With LDA, we obtain for a neutral vacancy on the gallium sublattice (V_Ga) (site 3 of 3) in orthorhombic InGa2As3 in #25 (24 atoms per supercell, pure elements as reference) (remark: doubtful: it includes the strain energy of another functional's geometry) a formation energy E_f of 3.19 eV.
Calculations on a neutral oxygen interstitial (O_i) in orthorhombic Sr4RuFeO8 in #65 (28 atoms per supercell, pure elements as reference) with LDA (remark: doubtful: it includes the strain energy of another functional's geometry) yield a formation energy E_f of -0.24 eV.
Calculations on a neutral Sn vacancy in ScZr3Sn2 in P-4m2 (24-atom cell, from the pure elements) with r2SCAN yield a formation energy E_f of 4.04 eV.
With HSE06, we obtain for neutral antisite zinc on the copper sublattice (Zn_Cu) (4-fold site) in tetragonal La2Cu3ZnAl4 in #115 (30 atoms per supercell, pure elements as reference) (remark: doubtful: it includes the strain energy of another functional's geometry) a formation energy E_f of -0.30 eV.
Calculations on neutral antisite arsenic on the gallium sublattice (As_Ga) (site 6 of 8) in monoclinic Ga8P2As3Sb3 in #6 (32 atoms per supercell, pure elements as reference) with LDA (remark: doubtful: it includes the strain energy of another functional's geometry) yield a formation energy E_f of 1.73 eV.
With r2SCAN+D3(BJ), we obtain for a neutral vacancy on the bromine sublattice (V_Br) (next to 1 Ca and 2 Hg) in monoclinic Ca2HgBr6 in #12 (27 atoms per supercell, pure elements as reference) a formation energy E_f of 2.81 eV.
Calculations on a neutral vacancy on the oxygen sublattice (V_O) in orthorhombic YSO in #64 (36 atoms per supercell, pure elements as reference) with PBEsol (remark: doubtful: it relaxed to a cell whose proportions differ from the given one's by over 8%) yield a formation energy E_f of 6.42 eV.
With rMS-RPBEl, we obtain for a neutral Si vacancy (8-fold site) in Hf5Si4 in P-31m (54-atom cell, Si-rich) (remark: doubtful: it includes the strain energy of another functional's geometry) a formation energy E_f of 0.78 eV.
With PBEsol, we obtain for a neutral Cu vacancy in KCuF3 in Pm-3m (40-atom cell, from the pure elements) a formation energy E_f of 1.60 eV.
Calculations on a neutral vacancy on the selenium sublattice (V_Se) (site 2 of 4) in trigonal PtSeTe in #156 (36 atoms per supercell, pure elements as reference) with r2SCAN+SOC (remark: doubtful: it includes the strain energy of another functional's geometry) yield a formation energy E_f of 1.66 eV.
Calculations on neutral antisite tantalum on the lithium sublattice (Ta_Li) in cubic LiTaCoAl in #216 (32 atoms per supercell, pure elements as reference) with r2SCAN+rVV10 yield a formation energy E_f of 2.50 eV.
With PET-MAD-S 1.6 (machine-learned potential), we obtain for a neutral vacancy on the rhodium sublattice (V_Rh) in tetragonal NbRh2Zn in #139 (32 atoms per supercell, pure elements as reference) (remark: doubtful: it relaxed to a cell whose proportions differ from the given one's by over 8%) a formation energy E_f of 2.27 eV.
Calculations on a neutral Na vacancy in NaBe4As3 in R-3m (32-atom cell, from the pure elements) with LDA (remark: doubtful: it includes the strain energy of another functional's geometry) yield a formation energy E_f of 1.83 eV.
Calculations on a neutral vacancy on the tellurium sublattice (V_Te) (site 1 of 3) in rhombohedral Sn4BiTe5 in #166 (30 atoms per supercell, pure elements as reference) with PBEsol (remark: doubtful: it relaxed to a cell whose proportions differ from the given one's by over 8%) yield a formation energy E_f of 1.36 eV.
Calculations on a neutral Al-on-Ir antisite in Ti3Ir2NiInAl2 in Amm2 (27-atom cell, from the pure elements) with PET-OMat-S (machine-learned potential) yield a formation energy E_f of 1.32 eV.
Calculations on neutral antisite titanium on the vanadium sublattice (Ti_V) in rhombohedral Ti5VAlC3 in #160 (40 atoms per supercell, pure elements as reference) with PBEsol yield a formation energy E_f of -0.85 eV.
With PBEsol, we obtain for a neutral vacancy on the cobalt sublattice (V_Co) (10-fold site) in hexagonal CaCo6Sb4 in #187 (33 atoms per supercell, pure elements as reference) a formation energy E_f of -0.04 eV.
Calculations on a neutral Br vacancy (site 3 of 3) in NbSeBr3 in P2/c (40-atom cell, from the pure elements) with HSE06+D3(BJ) (remark: doubtful: it includes the strain energy of another functional's geometry) yield a formation energy E_f of 2.43 eV.
With PET-OMAD-S (machine-learned potential), we obtain for the neutral nitrogen interstitial (N_i) in hexagonal La5Sn3Cl in #193 (36 atoms per supercell, pure elements as reference) a formation energy E_f of -1.27 eV.
Calculations on a neutral As vacancy (site 1 of 2) in Ga3NPAs in P3m1 (36-atom cell, from the pure elements) with optPBE-vdW (remark: doubtful: it includes the strain energy of another functional's geometry) yield a formation energy E_f of 1.28 eV.
Calculations on a neutral vacancy on the calcium sublattice (V_Ca) in tetragonal Ca2LaAgF8 in #139 (24 atoms per supercell, pure elements as reference) with r2SCAN yield a formation energy E_f of 10.72 eV.
Calculations on neutral antisite phosphorus on the gallium sublattice (P_Ga) (site 4 of 7) in monoclinic Ga7P3Sb4 in #8 (42 atoms per supercell, pure elements as reference) with HSE06 (remark: doubtful: it includes the strain energy of another functional's geometry) yield a formation energy E_f of 2.26 eV.
With AM05, we obtain for a neutral oxygen interstitial (O_i) in rhombohedral InAlO2 in #166 (28 atoms per supercell, pure elements as reference) (remark: doubtful: it includes the strain energy of another functional's geometry) a formation energy E_f of 0.01 eV.
Calculations on a neutral vacancy on the selenium sublattice (V_Se) (next to 2 Hf and 1 Ta) in monoclinic HfTaSnSe6 in #8 (27 atoms per supercell, pure elements as reference) with HSE06+D3(BJ) (remark: doubtful: it includes the strain energy of another functional's geometry) yield a formation energy E_f of 2.57 eV.